With DFT-HSE06, we obtain for SrAg2SiSTe3 (Cm) an E_f of -0.7 eV/atom. With r2SCAN+SOC, we obtain for NbMoB2 (Pmc21) an E_f of -0.7 eV/atom. With PET-OMat-S (machine-learned potential), we obtain for YHfNi (P4/nmm) an E_f of -0.3 eV/atom. With DFT-HSE06, we obtain for AgCuAl2 (I-4m2) (remark: doubtful: it includes the strain energy of another functional's geometry) an E_f of 0.0 eV/atom. With DFT-HSE06, we obtain for ZrRu2Zn (P4/mmm) an E_f of -0.4 eV/atom. Calculations on BaZn2 (P6/mmm) with DFT-PBEsol yield an E_f of -0.2 eV/atom. Calculations on Cs2Co4Se3S (Amm2) with GAM (remark: doubtful) yield an E_f of -0.2 eV/atom. With r2SCAN+SOC, we obtain for Cu2HgSnSeSTe2 (P1) (remark: doubtful: it includes the strain energy of another functional's geometry) an E_f of -0.3 eV/atom. Calculations on FeCo4Ge3 (P4/mmm) with PET-OMat-S (machine-learned potential) yield an E_f of -0.1 eV/atom. With DFT-PBEsol, we obtain for VB2 (R-3m) an E_f of -0.7 eV/atom. Experiment gives VB2 (P6/mmm) a formation enthalpy of -203.76 kJ/mol (298 K). With r2SCAN+rVV10, we obtain for WIr2Si2 (P-3m1) an E_f of -0.2 eV/atom. With DFT-r2SCAN, we obtain for PbSc2HfO6 (R3) an E_f of -3.2 eV/atom. Calculations on TaV3Ga2C2 (P3m1) with DFT (LDA) yield an E_f of -0.6 eV/atom. Calculations on TiNiCuZn (F-43m) with DFT-PBEsol yield an E_f of -0.3 eV/atom. With PET-MAD-S 1.6+D3(BJ) (machine-learned potential), we obtain for LaH2I (P-3m1) an E_f of -1.2 eV/atom. With AM05, we obtain for Mg3Y6Al2In (Immm) (remark: doubtful: it includes the strain energy of another functional's geometry) an E_f of -0.3 eV/atom.